Calculated properties

RuAl (Pm-3m), free-standing 0.75 nm thick (100) film, 5 atomic layers, both faces Al-terminated, with 5.6 Cl atoms/nm² adsorbed in an ordered layer on the top face, 300 K, current along [010], by projection on atomic spheres / r2SCAN meta-GGA / relative contribution of adsorbed chlorine to the ballistic conductance: 2.1 % / ballistic conductance projected onto layer 1 from the top (Al), normalised to the total: 2.6 % / ballistic conductance projected onto layer 2 from the top (Ru), normalised to the total: 61.3 % / ballistic conductance projected onto layer 3 from the top (Al), normalised to the total: 1.6 % / ballistic conductance projected onto layer 4 from the top (Ru), normalised to the total: 30.6 % / ballistic conductance projected onto layer 5 from the top (Al), normalised to the total: 1.8 %
cubic nickel monoaluminide (Pm-3m), freestanding 0.74-nm-thick (111)-oriented thin film, 9 atomic layers, both faces Al-terminated, with 7.1 Cl atoms/nm² adsorbed in an ordered layer on the top face, 300 K, current along [10-1], by projection on atomic spheres / r2SCAN meta-GGA / ballistic conductance projected onto layer 6 from the top (Ni), normalised to the total: 25.5 % / ballistic conductance projected onto layer 7 from the top (Al), normalised to the total: 2.6 % / ballistic conductance projected onto layer 8 from the top (Ni), normalised to the total: 18.8 % / ballistic conductance projected onto layer 9 from the top (Al), normalised to the total: 3.8 %
Rh (Fm-3m), free-standing 0.76 nm thick (100) film, 4 atomic layers, with 6.9 F atoms/nm² adsorbed in an ordered layer on the top face, 300 K, current along [011], by projection on atomic spheres / r2SCAN meta-GGA (remark: magnetic here, unlike the bulk, perhaps spuriously; functionals differ widely on its moments) / relative contribution of adsorbed fluorine to the ballistic conductance: 1.3 % / layer-resolved ballistic conductance fraction (layer 1 from the top): 25.3 % / layer-resolved ballistic conductance fraction (layer 2 from the top): 21.5 % / layer-resolved ballistic conductance fraction (layer 3 from the top): 23.3 % / layer-resolved ballistic conductance fraction (layer 4 from the top): 28.7 %
hexagonal molybdenum phosphide (P-6m2), freestanding 1.11-nm-thick (0001)-oriented thin film, 7 atomic layers, both faces Mo-terminated, with 5.5 F atoms/nm² adsorbed in an ordered layer on the top face, 300 K, current along [11-20], by projection on atomic spheres / r2SCAN meta-GGA (remark: magnetic here, unlike the bulk, perhaps spuriously; functionals differ widely on its moments) / ballistic conductance projected onto layer 6 from the top (P), normalised to the total: 0.8 % / ballistic conductance projected onto layer 7 from the top (Mo), normalised to the total: 22.6 %